Computed values

## a-Ga2O3, Ga atom (bonded to 4 O; 3.42 Å from the defect) at an O vacancy (charge +2; the missing O was bonded to 4 Ga; nearest metals Ga at 2.1 Å, Ga at 2.1 Å, Ga at 2.3 Å, Ga at 2.4 Å and Ga at 3.1 Å)
r²SCAN results
remark: such values missed their lab check; a learned potential made the glass
gallium-71 quadrupolar coupling C_Q: 12.1 MHz
asymmetry parameter η of the electric field gradient tensor: 0.72

## amorphous In-Ga-Zn oxide (In:Ga:Zn = 3:2:1), Ga atom (bonded to 5 O at 1.83 to 2.22 Å) (the higher in coupling of 2 such), defect-free, quenched sample 4
r²SCAN results
remark: such values missed their lab check; a learned potential made the glass
gallium-71 quadrupolar coupling C_Q: 23.7 MHz
asymmetry parameter η of the electric field gradient tensor: 0.67

## amorphous gallium zinc oxide with an atomic Ga:Zn ratio of 5:1, Ga atom (with a share of the trapped electrons; neighbours O at 1.92, 1.95 and 1.96 Å; nearest metal Zn at 2.43 Å; 3.13 Å from the defect) at interstitial H (charge -1; as a hydroxyl; nearest metals Ga at 2.3 Å, Ga at 2.4 Å, Ga at 2.6 Å, Zn at 2.7 Å and Ga at 3.1 Å)
r²SCAN results
remark: such values missed their lab check; a learned potential made the glass; metals trap two of the electrons
gallium-71 quadrupolar coupling C_Q: -21.6 MHz
asymmetry parameter η of the electric field gradient tensor: 0.25

## amorphous phase of In-Ga-Zn-O with 1:4:1 cation stoichiometry, Ga atom (bonded to 4 O and 1 H; to 4 O without the defect; 1.92 Å from the defect) at an O vacancy holding one H (charge -1; as H on metal; the missing O was bonded to 1 In and 2 Ga; nearest metals In at 1.8 Å, Ga at 1.8 Å, Ga at 2.4 Å, Ga at 3.2 Å and Ga at 3.3 Å)
r²SCAN results
remark: such values missed their lab check; a learned potential made the glass; metals trap two of the electrons, and in HSE06 such forms are almost never as stable as charge +1
gallium-71 quadrupolar coupling C_Q: -14.0 MHz
asymmetry parameter η of the electric field gradient tensor: 0.64